First-principles data

PBEsol+U gives TiHfTaNbO8 in P-1 (remark: doubtful: the cell and its end members may not have kept one structure) a ΔE_mix vs. C2/m TiHf2NbO8 and C2/m TiTa2NbO8 of -24.27 meV per atom.